La3Cu3Ag [C2/m]
functional: r²SCAN
worst-axis ρ0λ: 29.9 ×10⁻¹⁶ Ω m²